Computed values

Ba₆In₂ON (Fm3̄m); DFT-PBEsol; ΔH_f: -0.87 eV atom⁻¹
HgCd₂Sn₂Te₅ (Imm2); HISS (remark: doubtful); electronic DOS in a window of about ±0.2 eV centered on the Fermi energy: 0.194 states/eV per atom
CaTa2O6 (C2/m); TASK (remark: doubtful); hole effective mass m_h* harmonically averaged over directions: 1.425 m0
La₆BiO₁₂ (R3̄); BEEF-vdW; electronic DOS in a window of about ±0.4 eV centered on the Fermi energy: 0.912 states/eV per atom
Cu₂GaAlTe₂Se₂ (C2); DFT-r2SCAN; electron effective mass: 0.12 m0
2H-WSe2 (P63/mmc), +1% uniaxial strain along [11-20], other dimensions held; r²SCAN+D3(BJ); avg. NN distance r_NN: 2.529 angstrom; shortest W nearest-neighbour distance: 2.529 angstrom; longest center-to-vertex distance in the W coordination polyhedron: 2.536 angstrom
CaInCl₃ (Cmcm); DFT-HSE06; calculated band gap: 4.22 eV
CoPt₈ (I4/mmm), -0.75% biaxial strain in the (001) plane; MEAM (force field) (remark: without LO-TO splitting); highest optical phonon frequency at Γ: 187 cm-1
AgPS (Pnma), -2.4% biaxial strain in the (001) plane; SG4; electronic DOS in a window of about ±0.4 eV centered on the Fermi energy: 0.061 states/eV per atom; strain energy E_s: 6.329 meV/atom; mean in-plane normal stress in the tension-positive convention: -2.115 GPa
ordered InSb₀.₆As₀.₄ (C2); DFT-r2SCAN; ΔH_f: -0.29 eV atom⁻¹
LuAlO₃ (Imma); PET-OMAD-S (machine-learned potential) (remark: without LO-TO splitting); highest optical phonon frequency at Γ: 728 cm-1
BaRu₂BP (I4mm); DFT-PBEsol; ΔH_f: -0.64 eV atom⁻¹
Zr₃Ir₂CuAl₃ (P6̄2m); DFT-HSE06; calculated band gap: 0.00 eV
Ca₃LaPd₂Zn₄ (C2); HISS; electronic DOS in a window of about ±0.4 eV centered on the Fermi energy: 0.403 states/eV per atom; enthalpy of mixing ΔH_mix from the Immm end members Ca₂PdZn₂ and La₂PdZn₂: 2.665 meV/atom
WMo₂STe₃Se₂ (Cm), -3% biaxial strain in the (001) plane; BEEF-vdW; strain energy E_s: 24.01 meV/atom; mean in-plane normal stress in the tension-positive convention: -5.302 GPa
CsVS₂ (C2/c), -2% uniaxial strain along [010]; SevenNet-l3i5 (machine-learned potential); average volume per atom: 31.7 Å³/atom